Formula  System  Theory  Remark  (+1/-1) defect level below the bottom of the conduction band [eV]
F on O's site in amorphous InGaZnO4 of low density (4.75 g/cm³)  at an O site originally bonded to Ga at 1.88 Å, In at 2.10 Å, In at 2.22 Å, Zn at 2.47 Å  HISS  a learned potential made the glass; not checked against measurements; one site in one model; may include the glass's own relaxation; includes a lasting rearrangement of the glass; a lower form of another sort isn't counted  0.29